r²SCAN-D4//ωB97X-D3(BJ) run on the gas-phase dissociative electron attachment e⁻ + NiCl2(NHMe2) → NiCl(NHMe2) + Cl⁻ (remark: not checked against measurements) finished: thermochemical threshold at 0 K = 0.14 eV
ωB97M-V//ωB97X-D3(BJ) run on gas-phase dissociative ionization e⁻ + InH2(NMe2) → InH(NMe2) + H⁺ + 2 e⁻ (remark: not checked against measurements) finished: thermochemical threshold at 0 K = 16.55 eV
r²SCAN-D4//ωB97X-D3(BJ) run on the gas-phase dissociative ionization e⁻ + PF4 → PF3 + F⁺ + 2 e⁻ (remark: not checked against measurements) finished: thermochemical threshold at 0 K = 20.24 eV
r²SCAN-D4//ωB97X-D3(BJ) run on dissociative attachment process e + TaH₂ → H + TaH⁻ in the gas phase (remark: not checked against measurements; a ground state's spin is unsure) finished: thermochemical threshold at 0 K = 2.14 eV
ωB97M-V//ωB97X-D3(BJ) run on the gas-phase dissociative ionization e⁻ + Hf(OMe)3 → Hf(OMe)2 + OCH3⁺ (rearranged) + 2 e⁻ (remark: not checked against measurements) finished: thermochemical threshold at 0 K = 11.89 eV
CCSD(T)//ωB97X-D3(BJ) run on the gas-phase dissociative ionization e⁻ + SiBrI2 → SiBrI⁺ + I + 2 e⁻ (remark: not checked against measurements) finished: thermochemical threshold at 0 K = 10.35 eV
r²SCAN-D4//ωB97X-D3(BJ) run on gas-phase dissociative electron attachment e⁻ + ZnMe(OAc) → ZnMe⁻ + OAc (remark: not checked against measurements) finished: thermochemical threshold at 0 K = 3.47 eV
CCSD(T)//ωB97X-D3(BJ) run on gas-phase ion-pair formation e⁻ + CH2OMe → CH3OCH⁺ + H⁻ + e⁻, parent molecule: methoxymethyl radical (remark: not checked against measurements) finished: thermochemical threshold at 0 K = 10.93 eV